Computed values

crystal  symmetry  case  theory  remark  substitutional energy [eV]
trigonal Mo2C  P-31m, No. 162  Ti-on-Mo substitution, 1/18 substitution  DFT (PBEsol)  -  -1.41
chalcopyrite CdSnP2  -  As-on-Sn substitution, 1/8 substitution  r2SCAN+rVV10  -  1.51
trigonal Mg5Pd  P31m, No. 157  Ni-on-Pd substitution, 1/12 substitution  PET-OMat-S (machine-learned potential)  -  1.47
Sr2AlNbO6  Fm-3m  Se substituting for Al, 1 in 4  DFT (LDA)  doubtful: it includes the strain energy of another functional's geometry  10.90
tetragonal Ca2LaIn9  P4/mmm, No. 123  Hg-on-In substitution (site 4 of 4), 1/18 substitution  vdW-DF-C09  doubtful: it includes the strain energy of another functional's geometry  -0.52
tetragonal ZrPd6In  P4/mmm, No. 123  Sc-on-Zr substitution, 1/4 substitution  r2SCAN-L  doubtful: it includes the strain energy of another functional's geometry  0.07
tetragonal Y3NbRu4  P4/mmm, No. 123  Ir-on-Ru substitution (8-fold site), 1/16 substitution  r2SCAN+rVV10  -  -1.22
orthorhombic Sr5Pb3F  Fmmm, No. 69  P-on-F substitution, 1/4 substitution  DFT (PBEsol)  doubtful: a label or description may not fit the structure that was computed  5.01
Ni2GaO4  I41/amd  Ge substituting for Ga, 1 in 4  rMS-RPBEl  doubtful: it includes the strain energy of another functional's geometry  -0.04
ZrCoSi  Pnma  Ga substituting for Si, 1 in 8  vdW-DF-C09  doubtful: it includes the strain energy of another functional's geometry  1.16
SrCuO2  Cmcm  Pd substituting for Cu, 1 in 8  r2SCAN+SOC  doubtful: it includes the strain energy of another functional's geometry  0.50
rhombohedral Ti4Pt3  R-3, No. 148  Hf-on-Ti substitution (site 2 of 3), 1/16 substitution  hybrid DFT (HSE06)  -  0.27
monoclinic TaTe2  C2/m, No. 12  Hf-on-Ta substitution (site 1 of 2), 1/9 substitution  TM  doubtful: it includes the strain energy of another functional's geometry  -0.84
CuAl2-type AgIn2  -  Sc-on-Ag substitution, 1/8 substitution  PET-MAD-S 1.6 (machine-learned potential)  -  -0.59
HfGa2-type TiAl2  -  Ge-on-Al substitution (next to 6 Al and 6 Ti), 1/16 substitution  r2SCAN+SOC  doubtful: it includes the strain energy of another functional's geometry  0.23
monoclinic LiScI4  C2/m, No. 12  Te-on-I substitution (next to 1 Li and 2 Sc), 1/24 substitution  PET-OMat-S+D3(BJ) (machine-learned potential)  -  1.88
In3P2Sb  Cm  Zn substituting for In (site 6 of 6), 1 in 18  DFT (PBEsol)  doubtful  0.05
tetragonal Hf5Te4  I4/m, No. 87  Cl-on-Te substitution, 1/12 substitution  r2SCAN+D3(BJ)-ATM  -  0.49
hexagonal FeB4  P63/mmc, No. 194  O-on-B substitution (7-fold site), 1/32 substitution  hybrid DFT (HSE06)  doubtful  0.75
hexagonal Ti4RuAlN2  P-6m2, No. 187  Sn-on-Ru substitution, 1/4 substitution  hybrid DFT (HSE06)  doubtful  -0.23
orthorhombic Sr2Pd3InGe4  C222, No. 21  Sb-on-Ge substitution (site 2 of 3), 1/12 substitution  DFT (r2SCAN)  -  -0.09
monoclinic Ge3S2Se  P21/m, No. 11  Cl-on-S substitution (site 2 of 2), 1/8 substitution  DFT (LDA)  doubtful: it includes the strain energy of another functional's geometry  0.19
trigonal Pt2Al3  P-3m1, No. 164  Ga-on-Pt substitution, 1/18 substitution  hybrid DFT (HSE06)  doubtful  2.75
monoclinic In2GaP2As  Cm, No. 8  Si-on-P substitution (site 2 of 4), 1/12 substitution  r2SCAN+SOC  doubtful: it includes the strain energy of another functional's geometry  1.93